## α-quartz SiO2(0001) surface with 9.7 geminal OH groups per nm², etch step (*O)2SiF2 + SF4(g) → (*O)SiF3 + *OSF3 (SF4 breaking the Si-O back bond), simulation box with 1.44 nm² in-plane area
RPBE//r2SCAN+rVV10 results
remark: not checked against measurements
energy of adsorption before reaction (negative = favourable): -0.09 eV
energy of the product state with respect to the non-interacting reactants: 2.80 eV
energy of reaction from isolated reactants to product at the most favorable site sampled: 2.80 eV

## Cl-terminated Si(111), reaction SiH4(g) + Cl* → H* + SiH3Cl(g) (exchange with a surface group; the two bonds swap partners) at a surface Si atom, slab model with a 1.15 nm² lateral cell
HSE06-D3(BJ)//r2SCAN+rVV10 with a ωB97M-V cluster correction results
remark: not checked against measurements
ΔE_ads before reaction (negative if bound): -0.16 eV
net reaction energy including product desorption, from separated reactants to separated products: -0.01 eV
energy of reaction from isolated reactants to adsorbed products, before any product desorbs: -0.29 eV
ΔE_des of the gaseous product: 0.28 eV